DFT results

hydrogenated amorphous silicon carbide (SiC:H) with 42% H (modelled as Si40C44H60), reaction Si-C + HCl → Si-Cl + H-C of one molecule with one Si-C bond, at one 1.92 Å bond picked as typical, with the attacked Si bonded to 4 C, and the leaving C to 2 H and 2 Si at angles of 103°, 109° and 120° to the bond, in the product by r²SCAN+rVV10 (remark: the glass is a bond-switching model) -> distance from the attacked Si to the leaving C 3.62 Å, distance from the attacked Si to the molecule's Cl 2.14 Å, distance from the molecule's Cl to the transferred H 2.48 Å, distance from the leaving C to the transferred H 1.08 Å